Relaxed structures from a DFT study of the reaction Al(CH3)2Cl* → Al(CH3)2* + Cl* on Al-terminated Al3Ta(110) precovered with 8.6 CH3O per nm²

They can include metastable forms and reference structures, such as a clean host or a free molecule. Learned potentials proposed many of the starting structures, and made any amorphous part.

A slab (Al66C12H36O12Ta18), relaxed in rev-vdW-DF2 with the first 48 atoms held:
144
Lattice="10.8783 0 0 -2.7196 12.8247 0 0 0 27.5" pbc="T T F"
Al 1.36 2.138 6
Al 4.079 2.138 6
Al 6.799 2.138 6
Al 9.518 2.138 6
Al -1.36 6.412 6
Al 1.36 6.412 6
Al 4.079 6.412 6
Al 6.799 6.412 6
Al -1.36 10.687 6
Al 1.36 10.687 6
Al 4.079 10.687 6
Al 6.799 10.687 6
Al 0 0 7.36
Ta 2.72 0 7.36
Al 5.439 0 7.36
Ta 8.159 0 7.36
Ta 0 4.275 7.36
Al 2.72 4.275 7.36
Ta 5.439 4.275 7.36
Al 8.159 4.275 7.36
Al 0 8.55 7.36
Ta 2.72 8.55 7.36
Al 5.439 8.55 7.36
Ta 8.159 8.55 7.36
Al 1.36 2.138 8.72
Al 4.079 2.138 8.72
Al 6.799 2.138 8.72
Al 9.518 2.138 8.72
Al -1.36 6.412 8.72
Al 1.36 6.412 8.72
Al 4.079 6.412 8.72
Al 6.799 6.412 8.72
Al -1.36 10.687 8.72
Al 1.36 10.687 8.72
Al 4.079 10.687 8.72
Al 6.799 10.687 8.72
Ta 0 0 10.079
Al 2.72 0 10.079
Ta 5.439 0 10.079
Al 8.159 0 10.079
Al 0 4.275 10.079
Ta 2.72 4.275 10.079
Al 5.439 4.275 10.079
Ta 8.159 4.275 10.079
Ta 0 8.55 10.079
Al 2.72 8.55 10.079
Ta 5.439 8.55 10.079
Al 8.159 8.55 10.079
Al 1.344 2.114 11.411
Al 4.057 2.116 11.399
Al 6.768 2.153 11.358
Al 9.527 2.173 11.383
Al 4.1 6.393 11.41
Al -1.36 6.409 11.451
Al 1.37 6.407 11.462
Al -1.351 10.697 11.467
Al 4.092 10.695 11.543
Al 6.782 6.374 11.624
Al 1.372 10.683 11.57
Al 6.801 10.734 11.629
Ta 8.143 0.187 12.645
Ta 2.709 0.069 12.699
Ta 5.385 4.133 12.665
Ta -0.009 4.27 12.726
Al 2.71 4.137 12.841
Ta 2.77 8.447 12.84
Al 0.018 8.55 12.845
Ta 8.183 8.523 12.812
Al 5.415 0.081 12.877
Al 8.124 4.216 12.895
Al 5.454 8.62 12.951
Al 8.154 12.766 13.023
Al 9.53 2.139 14.013
Al 1.325 2.152 14.109
Al 6.787 2.16 14.125
Al 4.106 6.243 14.074
Al 1.323 6.214 14.202
Al -1.323 6.316 14.179
Al -1.199 10.655 14.236
Al 4.062 2.13 14.316
Al 4.693 11.224 14.327
Al 1.824 10.557 14.357
Al 7.074 7.063 14.864
O 2.353 8.865 15.008
Al 7.252 9.719 15.071
O 5.515 6.145 15.312
O 2.705 5.845 15.395
O 0.031 6.752 15.44
O 0.354 10.881 15.421
O 3.181 11.331 15.457
O 5.531 1.931 15.601
O 2.561 2.348 15.568
O 8.338 5.921 15.584
O 5.919 10.861 15.731
O -2.225 10.568 15.902
H 1.103 12.773 15.902
H 6.438 4.404 15.973
H 3.633 7.599 16.018
H 4.171 9.264 15.967
H -0.654 12.591 16.041
H 4.677 4.403 16.05
C 3.278 8.629 16.05
C 5.566 5.024 16.209
H 0.372 8.658 16.228
C 0.305 12.084 16.212
H 7.179 12.478 16.195
O 6.911 8.316 16.27
H 8.508 4.051 16.487
C -0.135 7.719 16.483
C 6.246 12.011 16.542
H 5.449 12.763 16.452
H -1.21 7.913 16.619
C 8.663 5.121 16.72
C 2.428 5.595 16.772
H 1.441 5.115 16.862
C 3.17 11.357 16.888
C 5.703 1.945 17.011
C 2.265 2.362 16.96
H 9.724 5.262 16.974
H 2.792 8.797 17.029
H 1.309 2.886 17.133
H 3.183 4.934 17.211
H 3.148 12.393 17.238
H 6.71 1.575 17.276
H 5.612 5.38 17.253
H 2.415 6.535 17.347
C -1.944 10.537 17.3
H 2.286 10.833 17.276
H 4.062 10.862 17.292
H 0.413 11.834 17.279
H 2.168 1.337 17.359
H 5.603 2.963 17.425
H 0.278 7.319 17.425
H 4.95 1.312 17.507
H 3.055 2.876 17.527
H 5.379 7.577 17.474
C 6.256 8.241 17.532
H -0.937 10.133 17.479
H 8.039 5.408 17.581
H 6.343 11.696 17.594
H -2.004 11.55 17.733
H 5.91 9.24 17.841
H 8.209 9.893 17.817
H 6.95 7.849 18.297
